Computed values

With rev-vdW-DF2, we obtain for an ordered monolayer of the carboxylic acid C12H24O3 (R-COOH → RCOO* + H*, R = 11-hydroxyundecyl, H* on a surface anion) on bare Cu2O(111) (3.23 molecules per nm², 1 per cell) (remark: not checked against measurements; a non-stoichiometric surface may be more stable; protons moved, so the layer isn't quite the equation's product; includes a rearrangement of the surface) a reaction energy per molecule relative to the uncoated surface and gas-phase molecules (negative = favorable) of -2.42 eV and a ΔE_rxn per unit area (vs uncoated surface + gas, negative if exothermic) of -7.8 eV/nm².